Formula & Space group & System & Method & Result \\
\hline
CaBe2Ge2-type Ir$_2$LaSi$_2$ & - & -1% uniaxial strain along [001] & PBE & strain energy 1.066 meV atom⁻¹; stress along the uniaxial loading direction (positive for tension) -1.774 GPa \\
TiZrSr$_2$O$_6$ & I4/m & -0.75% biaxial strain in the (100) plane & rigid-ion Morse (force field) & strain energy 1.510 meV atom⁻¹; ⟨σ$_∥$⟩ (tension positive) -2.488 GPa \\
CoHfSi & F-43m & -2.25% biaxial strain in the (110) plane & PET-OMat-S (machine-learned potential) & strain energy 11.76 meV atom⁻¹; ⟨σ$_∥$⟩ (tension positive) -5.327 GPa \\
ordered InP$_{0.2}$As$_{0.8}$ & I-4m2 & +4.5% biaxial strain in the (001) plane, other dimensions held & PET-OMat-S+D3(BJ) (machine-learned potential) & strain energy 38.89 meV atom⁻¹; ⟨σ$_∥$⟩ (tension positive) 4.447 GPa \\